Compound	Space group	Functional	Elongation of the equilibrium shape	Flatness of the equilibrium shape	Share of the equilibrium shape on its main form of face [%]	Mean surface energy of the equilibrium shape [J/m²]	Formation energy of a 5 nm particle [eV per atom]	Sphericity of the equilibrium shape
scandium indium nitride (Sc3InN2)	No. 194	DFT-r2SCAN	1.34	1	45	1.49	-1.452	0.92
AgZn2GaO4	I-42m	DFT-r2SCAN	1.16	1	74	0.956	-1.351	0.90